Calculated properties

MnO8P2Sr (C2/m) by r2SCAN+U (remark: has imaginary modes) → wavenumber of the most imaginary phonon mode -50 cm-1, phonon cutoff frequency 1194 cm-1